Calculated properties

formula	system	functional	remark	result
hydrogenated a-SiCN containing 39 atom % H (Si36N22C28H54 supercell)	reaction Si-CH3 + HCl → Si-Cl + CH4 of one molecule with one Si-CH3 bond, at one 1.87 Å bond picked for a low transition state and for a low product, with the attacked Si bonded to 2 N and 2 C, and the leaving C to 3 H and 1 Si at angles of 110°, 111° and 113° to the bond, with the molecule beside it, before it reacts	r²SCAN+rVV10	the glass is a bond-switching model	Si(attacked)–C(leaving) distance 1.89 Å; interatomic distance from the attacked Si center to the Cl of the reacting molecule 3.90 Å; separation between the incoming molecule's Cl and the transferred H 1.29 Å; separation between the departing carbon and the hydrogen being transferred 2.03 Å
Si40C44H60 model of a-SiC:H at 42 at% H	reaction Si-CH3 + H2 → Si-H + CH4 of one molecule with one Si-CH3 bond, at one 1.89 Å bond picked for a low transition state, with the attacked Si bonded to 3 C and 1 Si, and the leaving C to 3 H and 1 Si at angles of 107°, 107° and 119° to the bond, with the molecule beside it, before it reacts	r²SCAN+rVV10	the glass is a bond-switching model	Si(attacked)–C(leaving) distance 1.89 Å; distance from the molecule-derived attacking H to the attacked Si site 2.34 Å; H···H distance (attacking atom of the molecule to transferred atom) 0.75 Å; separation between the departing carbon and the hydrogen being transferred 2.82 Å
non-crystalline SiOCN with 11 atom % H (represented by Si40O40N18C10H14)	reaction Si-C + NH3 → Si-NH2 + H-C of one molecule with one Si-C bond, at one 1.89 Å bond picked for a low transition state, with the attacked Si bonded to 2 O, 1 N and 1 C, and the leaving C to 2 H and 2 Si at angles of 101°, 111° and 118° to the bond, in the product	r²SCAN+rVV10	the glass is a bond-switching model	Si(attacked)–C(leaving) distance 3.51 Å; interatomic distance from the attacked Si center to the N of the reacting molecule 1.71 Å; separation between the incoming molecule's N and the transferred H 2.50 Å; separation between the departing carbon and the hydrogen being transferred 1.08 Å